Simulation summary

Crystal  System  Functional  Remark  Result
α-cristobalite SiO2(101) with 4.9 single silanols per nm²  reaction Hf-O-H* + Hf(NMe2)4 → Hf-O-Hf(NMe2)3* + HNMe2 (next cycle's ligand exchange; following O-H* + HfCl4 → O-HfCl3* + HCl and then O-HfCl3* + H2O → O-HfCl2(OH)* + HCl and then O-HfCl2(OH)* + H2O → O-HfCl(OH)2* + HCl and then O-HfCl(OH)2* + H2O → O-Hf(OH)3* + HCl; the grafted Hf is bonded to one O and one OH of the surface), 1.63 nm² cell  HSE06-D3(BJ)//r2SCAN+rVV10  not checked against measurements  adsorption energy before reaction, E(adsorbed) − E(separated) -2.02 eV; best-site reaction energy including product desorption, from separated reactants to separated products (best of the sites found) -1.67 eV
otherwise H-terminated Si(001)-(2×1)  reaction SiHCl3(g) → SiCl3* + H* (dissociative adsorption) at the two atoms of one dimer (bare Si and bare Si), periodic surface cell, 2.36 nm²  HSE06-D3(BJ)//r2SCAN+rVV10  not checked against measurements  adsorption energy before reaction, E(adsorbed) − E(separated) -0.52 eV; overall reaction energy, from the separated reactants to the product -2.75 eV
Si(001)-(2×1)-H surface, one Ge atom located just below the surface reaction site  reaction GeH4(g) + H* → GeH3* + H2(g) (exchange with a surface group; the molecule's Ge atom gives one of its own H atoms to the leaving group, and takes the surface's) at a surface Si atom, periodic surface cell, 2.36 nm²  rev-vdW-DF2//r2SCAN+rVV10  not checked against measurements  adsorption energy before reaction, E(adsorbed) − E(separated) -0.19 eV; reaction energy ΔE, separated reactants → separated products -0.34 eV; reaction energy ΔE, separated reactants → adsorbed products (before desorption) -0.37 eV; product desorption energy 0.02 eV